Simulation summary

Experiment gives Cu3Au (Pm-3m) an electron–phonon coupling constant of 0.13 (ordered, 4.2 K, ordered (annealed) alloy, point-contact lambda derived from spectra, point-contact spectroscopy). r2SCAN + SOC predicts that auricupride (Cu3Au) (remark: not checked against measurements) has an electron-phonon coupling constant λ of 0.156, a transport electron-phonon coupling constant λ_tr of 0.163 and a logarithmic average phonon energy ω_log of 13.6 meV. ωB97X-D3(BJ) gives gaseous OsF4⁺ (quartet, cation of: osmium tetrafluoride) (remark: a ground state's spin is unsure) a Os-F distance (center to ligand) of 1.795 Å, a smallest F-Os-F angle of 90 degrees and a largest F-Os-F angle of 180 degrees.